DFT results

* Zn<sub>4</sub>SeS<sub>3</sub> (P-43m), Ge dopant on a Zn site (Ge<sub>Zn</sub>), an ordered alloy: r2SCAN Bader charge of the Ge atom in charge state +2 1.36 e, Bader charge of the Ge atom in charge state +1 1.01 e, Bader charge of the Ge atom in charge state 0 0.84 e